At the r²SCAN level, Si at the Σ17 (410)[001] symmetric tilt grain boundary in fcc Cu (substituting for Cu 2.2 Å from the boundary plane, one solute atom per 0.79 nm²) (remark: this method missed its lab check) shows a dopant or impurity segregation energy, bulk Cu substitutional site as zero (negative if trapped) of -0.06 eV. At the r²SCAN level, Cl at the Cu(001)/TiN(001) coincidence interface (preferred interstitial site, one solute in every 0.83 nm², 13:9 surface cells coincident, 33.7° twist, TiN lattice strained by 1.5% and 1.5%) (remark: not checked against measurements; an idealized interface, with no sites tried inside the TiN) shows a dopant or impurity segregation energy, bulk Cu substitutional site as zero (negative if trapped) of -1.28 eV.